DFT (r2SCAN) predicts that AgSbTe [Pnma] has a DOS within ~0.4 eV of EF of 0.123 states/eV per atom, an arithmetic mean of the Voigt and Reuss shear moduli of 10.47 GPa, a VRH Young's modulus of 28.86 GPa, a Poisson's ratio (Voigt–Reuss–Hill average) of 0.378, a polycrystalline longitudinal elastic wave velocity vl of 2.996 km/s and a transverse sound velocity vt of the polycrystalline aggregate of 1.327 km/s.

DFT (PBEsol) predicts that CoRh3Cu4Al8 [Imm2] (+1.5% biaxial strain in the (001) plane, other dimensions held) has a DOS within ~0.4 eV of EF of 0.139 states/eV per atom, a strain-induced change in total energy of 6.621 meV per atom and a direction-averaged in-plane stress σip (positive for tension) of 5.801 GPa.

DFT (r2SCAN) predicts that ordered Ta₀.₅Nb₀.₅Co₂ [P3̄m1] (P3̄m1 configuration, 38% heteroatomic pairs) has a DOS within ~0.4 eV of EF of 1.204 states/eV per atom, a spin polarization ratio near the Fermi energy of -16.23 %, a largest single-site spin moment (m_max) of 1.771 μ_B and a relative energy E_rel (reference: P63mc ordering) of 0.265 meV per atom.

DFT (r2SCAN) gives Ti₄Mn₂Rh₄Au₂Al₃Ga [Fmm2] (uniaxial strain ε = +1.5% along [010]) a DOS within ~0.4 eV of EF of 0.369 states/eV per atom, a strain-induced change in total energy of 2.121 meV per atom and a uniaxial normal stress (compression negative) of 3.038 GPa.

rMS-RPBEl predicts that Ba₂Nb₅O₉ [P4/mmm] ((001) plane strained biaxially by +2%) has a DOS within ~0.4 eV of EF of 0.196 states/eV per atom.

hybrid DFT (HSE06) gives Cr₂NiAu [P4/mmm] (uniaxial strain ε = +1.2% along [110]) a DOS within ~0.4 eV of EF of 0.379 states/eV per atom, a spin polarization ratio near the Fermi energy of -10.48 % and a largest single-site spin moment (m_max) of 3.903 μ_B.

v2-sregTM gives Ta2Sn2S7Se [P3m1] (at 1 GPa) a DOS within ~0.4 eV of EF of 0.330 states/eV per atom.

hybrid DFT (HSE06) predicts that Sc₃CoAg₂ [Cmmm] ((001) plane strained biaxially by -1.2%) has a DOS within ~0.4 eV of EF of 0.542 states/eV per atom, a strain-induced change in total energy of 2.006 meV per atom and a direction-averaged in-plane stress σip (positive for tension) of -1.245 GPa.

hybrid DFT (HSE06) predicts that Sc₃Au₂Cu [P3̄m1] has a DOS within ~0.4 eV of EF of 0.520 states/eV per atom.

DFT (r2SCAN) predicts that NbCoGe [Pnma] (uniaxial strain ε = +2.25% along [001]) has a DOS within ~0.4 eV of EF of 0.553 states/eV per atom, a strain-induced change in total energy of 5.273 meV per atom and a uniaxial normal stress (compression negative) of 5.344 GPa.

vdW-DF-cx predicts that Rb₂MnFeC₆N₆ [Fm3̄m] (in the unit cell of Cs₂MnFeC₆N₆) (remark: doubtful: a control may not isolate what it is meant to, or may not be quite as described) has a DOS within ~0.4 eV of EF of 0.264 states/eV per atom, a spin polarization ratio near the Fermi energy of -96.99 % and a largest single-site spin moment (m_max) of 0.930 μ_B.

optB88-vdW predicts that Ba₂SrCu₃As₃ [R32] (uniaxial strain ε = +1% along [112̄0]) has a DOS within ~0.4 eV of EF of 0.271 states/eV per atom.

hybrid DFT (HSE06) predicts that Pt₄Ni₃Sn [I4/mmm] (spin polarisation off) has a DOS within ~0.4 eV of EF of 0.912 states/eV per atom.

HLE17 predicts that C2Cl4N3Bi [Cmcm] has a DOS within ~0.4 eV of EF of 0.535 states/eV per atom.

optB88-vdW gives Sn₅Ge₁₀Pb [P3m1] ((0001) plane strained biaxially by -1%) a DOS within ~0.4 eV of EF of 0.125 states/eV per atom.

DFT (PBEsol) predicts that HfZrCu₂Ga₂ [P6̄m2] (uniaxial strain ε = +0.5% along [0001]) has a DOS within ~0.4 eV of EF of 0.667 states/eV per atom, a strain-induced change in total energy of 0.082 meV per atom and a uniaxial normal stress (compression negative) of 0.413 GPa.

DFT (r2SCAN) gives Ba₂HfBiO₆ [P2₁/c] (in the unit cell of Sr₂HfBiO₆) a DOS within ~0.4 eV of EF of 0.190 states/eV per atom.

rev-vdW-DF2 predicts that TaMo₄Se₁₀ [P1] (under 3 GPa) has a DOS within ~0.4 eV of EF of 0.337 states/eV per atom.

AM05 gives TaNb₁₀ [C2/m] (under 5 GPa) a DOS within ~0.4 eV of EF of 1.374 states/eV per atom.

MS-PBEl predicts that Hg₂Sn₂AsSb₃ [P1] has a DOS within ~0.4 eV of EF of 0.111 states/eV per atom.

MS1 predicts that TiIrSi [Pnma] has a DOS within ~0.4 eV of EF of 0.606 states/eV per atom.

MS2 predicts that HfSnSe2Te2 [P3m1] (at 1.5 GPa) has a DOS within ~0.4 eV of EF of 0.247 states/eV per atom.

DFT (PBEsol) gives Co₂PtCu₈ [C2/m] a DOS within ~0.4 eV of EF of 0.680 states/eV per atom, a spin polarization ratio near the Fermi energy of -49.97 % and a largest single-site spin moment (m_max) of 1.558 μ_B.

r2SCAN+rVV10 predicts that FeCoNi₁₄ [Amm2] has a DOS within ~0.4 eV of EF of 1.062 states/eV per atom, a spin polarization ratio near the Fermi energy of -74.14 % and a largest single-site spin moment (m_max) of 3.106 μ_B.

DFT (r2SCAN) gives SrMg₂Ir₄Si₄ [I4̄2m] (uniaxial strain ε = -2% along [100]) a DOS within ~0.4 eV of EF of 0.368 states/eV per atom, a strain-induced change in total energy of 4.172 meV per atom and a uniaxial normal stress (compression negative) of -3.740 GPa.

DFT (r2SCAN) predicts that AgInSe₂ (silver indium selenide) [R3̄m] has a DOS within ~0.4 eV of EF of 0.258 states/eV per atom.

AM05 predicts that UBi₂ (uranium dibismuthide) [Pnma] has a DOS within ~0.4 eV of EF of 2.543 states/eV per atom, a spin polarization ratio near the Fermi energy of 83.60 % and a largest single-site spin moment (m_max) of 2.147 μ_B. When UBi2 (Cu2Sb type, P4/nmm) is measured, the ordered moment is 2.1 μB (for U, neutron diffraction).

DFT (LDA) predicts that Ca₄Co₃Ir₃Pb₂ [R3̄m] has a DOS within ~0.4 eV of EF of 1.079 states/eV per atom, a spin polarization ratio near the Fermi energy of -36.64 % and a largest single-site spin moment (m_max) of 1.323 μ_B.

v2-sregTM predicts that RhCo2Ir9 [P4/mmm] (on the lattice of RhCo2Ni9) has a DOS within ~0.4 eV of EF of 0.859 states/eV per atom.

DFT (r2SCAN) gives Pd₂AuMg [P4₂/mmc] (in the unit cell of Pd₂AuTl) a DOS within ~0.4 eV of EF of 0.295 states/eV per atom.

DFT (r2SCAN) predicts that BaEu2Cu6Al3 [C2/m] (+3.6% biaxial strain in the (010) plane) has a DOS within ~0.4 eV of EF of 1.277 states/eV per atom, a spin polarization ratio near the Fermi energy of 63.58 % and a largest single-site spin moment (m_max) of 6.547 μ_B.

DFT (LDA) gives Zn6Se5Te [P-3m1] a DOS within ~0.4 eV of EF of 0.238 states/eV per atom.